DFT results

With r2SCAN, we obtain for a Ba2Zn3As2O2(105) slab [I4/mmm, No. 139] an ionization potential of 3.4 eV.